Simulation summary

gaseous W(SiMe3)F5⁻, doublet, anion of: pentafluoro(trimethylsilyl)tungsten / ωB97X-D3(BJ) / largest angle subtended at W by F and Si: 154 °